First-principles data

formula  space group  system  theory  remark  result
bare (110) surface of rutile TiO2  -  etch step *Ti + *OH + HCl(g) → *Ti-Cl + H2O(g) (HCl turning OH into H2O; once the site has reacted with 1 HCl), 1.15 nm² supercell  r²SCAN+rVV10  not checked against measurements; sensitive to the slab's thickness  reaction energy (from the separated reactants to the separated products) 0.81 eV; reaction energy (from the separated reactants to the separated products, at the best site found) 0.24 eV; reaction energy (from the separated reactants to the adsorbed products, before desorption) -1.13 eV
bare (001) surface of C54-TiSi2  -  N atom (in C12H29N3Ta; bonded to 2 C and Ta, and to Ti of the surface) of reacted Ta(NtBu)(NEt2)3 (split into C12H29N3Ta (on Si and Ti) and C4H10N (on Si and Ti)), adsorbed at an areal density of 0.64/nm²  r²SCAN+rVV10  the thin slab distorts; the surface is metastable, as it has a lower form; other products may be lower  bond length N-C 1.49 Å; bond length N-Ta 2.19 Å; bond length N-Ti (to the surface) 2.16 Å; height above the adsorbate-free surface's top heavy atom 2.3 Å
gaseous SbI3  -  from the crystal with space group R-3, 2 formula units per primitive cell  rev-vdW-DF2  the crystal's bond lengths may be wrong, to judge by measurements  dipole moment 1.53 D; lowest harmonic wavenumber 50 cm-1; mean Sb-I bond length 2.753 Å
monolayer α-In2Se3 (tetrahedral side down) atop monolayer α-In2Se3 (tetrahedral side up) in the AcBbA BcCaB arrangement  -  4 GPa out-of-plane compression, bottom-to-top site notation, anions capitalized  LDA  not checked against measurements; a layer's own planes slip at some shifts, so it may keep its form only by symmetry  interlayer spacing between the facing atomic planes 2.491 Å; electrostatic potential step (vacuum above minus below) -22.9 mV; interlayer shear mode of rigid layers 22.9 cm-1; interlayer breathing mode of rigid layers 39.2 cm-1; mean electrostatic potential at the upper layer's atoms minus the lower's -22.3 mV
surface reaction CHC(C)NH2_ads → CC(C)NH2_ads + H_ads on single-crystal Co(0001)  -  -  r²SCAN+rVV10//rev-vdW-DF2  the same calculation in rev-vdW-DF2 missed its lab check  activation barrier from the adsorbed reactant 0.88 eV
CF3COOH adsorbed on dried amorphous SiO2, with strained, exposed Si and 1.4 free OH per nm²  -  coverage 0.69 per nm², reacted: split into C2O2F3 (on Si) and H (on O), 1 O-H bond opened  r²SCAN+rVV10  this method missed its lab check; one small patch, and a learned potential made the glass; the surface is metastable, as it has a lower form; other products may be lower  reactive adsorption energy from the gas (negative if exothermic) -2.33 eV
monoclinic zirconia  -  Ru_Zr defect, most stable configuration of each charge state  r2SCAN  not checked against measurements  relaxation volume (charge +1, Fermi level at the valence band top) -2.7 Å³; relaxation volume (charge +1, Fermi level at the conduction band bottom) -2.5 Å³
two-atom system of uncharged H and Ga in free space  -  head-on impact, CM-frame energies, lowest electronic state obtained  scalar-relativistic LDA  not checked against measurements  distance of closest approach (at 1000 eV) 0.1628 Å; distance of closest approach (at 3000 eV) 0.0828 Å
gas-phase reaction VO(OMe)3 → VO(OMe)2 + OMe  -  -  CCSD(T)//PBE0-D3(BJ)  not checked against measurements  bond dissociation enthalpy at 298 K 369.5 kJ/mol
F occupying the oxygen site in amorphous 1:1:2 In-Ga-Zn oxide  -  charge +1, as a fluoride ion, with F bonded to Zn at 2.07 Å, In at 2.09 Å, Zn at 2.48 Å  r2SCAN  a learned potential made the glass  highest harmonic wavenumber of the defect's atoms, with the host held 397 cm-1; Bader charge of that F -0.79 e
zirconium nitride  Fm-3m, #225  Mo dissolved, Δμ_i ≤ 0 and vacancy E_f ≥ 0 as the only bounds on the rich limits, no limits from other compounds  RPBE on r²SCAN geometries  not checked against measurements  equilibrium activation energy of diffusion as an interstitial, from its most stable site (Zr-rich) 8.09 eV; equilibrium activation energy of diffusion as an interstitial, from its most stable site (N-rich) 10.06 eV
cubic diamond (carbon)  -  N_C-Va_C complex, charge -1, spin 1, about C3v symmetry, nucleus: C with 4 C at 1.53 to 1.55 Å, 2.44 Å from the atom with the most spin, mean of 3 alike  HSE06  -  isotropic ¹³C hyperfine coupling a 13.7 MHz; axial ¹³C hyperfine coupling b (A∥ = a + 2b) 1.78 MHz; net spin on the atom (in its Voronoi cell) 0.027 electrons; net s spin on the atom (in its PAW sphere) 0.004 electrons; net p spin on the atom (in its PAW sphere) 0.017 electrons
gas-phase dissociative electron attachment e⁻ + ZnH(SiMe3) → ZnH + SiMe3⁻  -  -  CCSD(T)//ωB97X-D3(BJ)  not checked against measurements  thermochemical threshold energy at 0 K 2.09 eV
gaseous Ni(PH3)  -  name: (phosphine)nickel  B2GP-PLYP-D3(BJ)//ωB97X-D3(BJ)  not checked against measurements; the double hybrid and the other functionals disagree  vertical ionization energy 7.37 eV; adiabatic electron affinity -0.83 eV
bixbyite indium oxide  -  Cr_In defect, charge +1, spin 1, on the In site with 6 O at a mean 2.19 Å, about C2 symmetry, nucleus: In with 6 O at 2.16 to 2.30 Å, 3.79 Å from the atom with the most spin, mean of 2 alike  PBEsol on HSE06 geometries  -  quadrupole coupling eQVzz/h of ¹¹⁵In 164 MHz; net spin on the atom (in its Voronoi cell) 0.002 electrons
TiCl4 + Al(C2H5)3 → Ti(C2H5)Cl3 + Al(C2H5)2Cl TS (ligand exchange, gas phase)  -  S = 0 pathway, step 2 of 2  ωB97X-D3(BJ)  -  Ti-Cl distance (bond that the reaction breaks) 2.78 Å; Ti-Cl Mayer bond order (bond that the reaction breaks) 0.33; Al-C distance (bond that the reaction breaks) 2.94 Å; Al-C Mayer bond order (bond that the reaction breaks) 0.06; Ti-C distance (bond that the reaction forms) 2.07 Å; Ti-C Mayer bond order (bond that the reaction forms) 1.06
Al single atom + V_Se(top) + V_Se(bottom), nearest pair, in free-standing 1T-HfSe2 monolayer  -  adsorption site, 46-atom periodic sheet  HSE06+rVV10 on r²SCAN+rVV10 geometries  the spin state depends on the k-mesh  highest filled level relative to the vacuum (on the atom's side) -4.94 eV; lowest empty level relative to the vacuum (on the atom's side) -4.62 eV
gas-phase dissociative electron attachment e⁻ + InMeI2 → InMeI⁻ + I  -  -  PBE0-D3(BJ)//ωB97X-D3(BJ)  not checked against measurements  thermochemical threshold energy at 0 K 0.69 eV
surface reaction CH3C(CH2)(O)C(CH2)CH2* + O* ⟶ CH3C(CH2)(O)C(CH)CH2* + OH* on the Ru(10-11) slab  -  -  rev-vdW-DF2  not checked against measurements  reaction energy (each species adsorbed separately) 0.31 eV
two-atom system of uncharged Ti and Sn in free space  -  head-on impact, CM-frame energies, lowest electronic state obtained  scalar-relativistic CCSD(T)  not checked against measurements  distance of closest approach (at 3 eV) 1.903 Å; distance of closest approach (at 10 eV) 1.678 Å; distance of closest approach (at 30 eV) 1.419 Å; distance of closest approach (at 100 eV) 1.120 Å; distance of closest approach (at 300 eV) 0.847 Å; distance of closest approach (at 1000 eV) 0.607 Å
bare α-Al2O3(0001)  -  1.37 nm² cell  r²SCAN+rVV10  -  highest occupied level of the slab (relative to vacuum) -6.65 eV; lowest unoccupied level of the slab (relative to vacuum) -1.29 eV
the reaction TiHI3* → TiI3* + H* on Al-terminated Al3Ti(110)  -  -  harmonic transition-state theory on r²SCAN+rVV10//rev-vdW-DF2  the same calculation in rev-vdW-DF2 missed its lab check on barriers; the saddle has no imaginary mode on a rigid slab  log10 of the forward rate constant in s⁻¹ (200 °C) 8.4; log10 of the forward rate constant in s⁻¹ (300 °C) 9.2; log10 of the forward rate constant in s⁻¹ (400 °C) 9.8; log10 of the backward rate constant in s⁻¹ (300 °C, per site at unit coverages) 10.2
underdense amorphous InGaZnO4 of density 4.75 g/cm³  -  O atom (bonded to 2 In and 1 Ga; 3.15 Å from the defect) at interstitial H (charge -1; as H on metal; nearest metals In at 1.7 Å, Zn at 2.8 Å, Ga at 3.6 Å and Ga at 3.8 Å)  r2SCAN  not checked against measurements; a learned potential made the glass; usually not the lowest form at this charge; without the cell's charged background, about 0.2 eV higher per unit of positive charge; with the core hole its sign may differ  initial-state O 1s binding-energy shift (relative to its element's mean in the defect-free film) -0.19 eV; initial-state O 1s binding-energy shift (relative to the same atom without the defect) -0.30 eV
wurtzite GaN with Mg on 16.7% of the cation sites and Ti on 16.7% of the cation sites  -  stress-free, one quasi-random Ga32Mg8Ti8N48 cell  r²SCAN+rVV10  not checked against measurements  lattice constant a 3.229 Å; lattice constant c 5.176 Å
(001) rs-MgO/rs-BeO SL  -  3 and 1 cation planes in turn, stress-free, space group Pmc21, pseudocubic axes a ≤ b, single domain at 0 K and fixed strain  LDA  not checked against measurements; functionals give different space groups; r2SCAN+rVV10 misses the rise in permittivity seen in real (Be,Mg)O films  permittivity between fields of ±1 MV/cm (normal to the layers) 33.9; polarization induced by 1 MV/cm (normal to the layers) 2.91 μC/cm²; energy density stored at 1 MV/cm (normal to the layers) 1.43 J/cm³
gaseous TiF4(NH3)  -  name: amminetetrafluorotitanium  ωB97M-V//ωB97X-D3(BJ)  not checked against measurements  vertical ionization energy 12.74 eV; adiabatic ionization energy (the cation is in loosely held pieces) 10.35 eV; vertical electron affinity 0.23 eV; adiabatic electron affinity 1.24 eV; anion vertical detachment energy 2.13 eV
Heusler Pd2ScAl  Fm-3m, #225  -  HSE06  not checked against measurements; the lattice has imaginary phonons at 295 K in one or more functionals  Fermi surface area summed over both spins 32.1 Å⁻²; mean Fermi velocity 8.31 ×10⁵ m/s; density of states at the Fermi level 0.393 states/(eV atom)
a-In–Ga–Zn–O with cation ratio In:Ga:Zn = 3:1:1  -  O atom (bonded to 3 In and 1 Ga at 2.13 to 2.27 Å), quenched structure 2, no defects  r²SCAN with semicore states  such values missed their lab check; a learned potential made the glass  quadrupole coupling C_Q of ¹⁷O 1.95 MHz
gas-phase reaction BiHMe2 → BiMe2 + H  -  -  a collision-limit estimate on r²SCAN-D4//PBE0-D3(BJ)  not checked against measurements  log10 of an upper bound on the high-pressure rate constant in s⁻¹ (200 °C) -10.3; log10 of an upper bound on the high-pressure rate constant in s⁻¹ (300 °C) -5.6; log10 of an upper bound on the high-pressure rate constant in s⁻¹ (400 °C) -2.4
SrTiO3 perovskite  -  (001) film clamped to the lattice of LaNiO3, space group I4cm, pseudocubic axes a ≤ b, single domain at 0 K and fixed strain  LDA  the same calculation in r2SCAN+rVV10 missed its lab check; the cell is polar, so this may be a frozen ferroelectric's response; omits the quantum motion that keeps real SrTiO3 non-polar  mean static permittivity 75.6; static permittivity normal to the film 64.6; static permittivity along a 81.1; static permittivity along b 81.1; static permittivity along c 64.6
alpha-gallium oxide  -  Mg_Ga defect  DD-RSH-CAM  a charge may not be stable; this method missed its lab check on levels  zero phonon line (electron capture at charge 0) 4.15 eV; relaxation energy (electron capture at charge 0) 1.63 eV; mean phonon energy (electron capture at charge 0) 53 meV; lower bound on the Huang Rhys factor (electron capture at charge 0) 30.9; classical barrier to nonradiative capture (electron capture at charge 0) 0.97 eV; emission peak if radiative (electron capture at charge 0) 2.51 eV
gas-phase reaction cyclo[C(CH2)CHCHCHCH] → cyclo[C(CH)CHCHCHCH] + H  -  -  ωB97M-V//PBE0-D3(BJ)  -  reaction enthalpy at 298 K 469.9 kJ/mol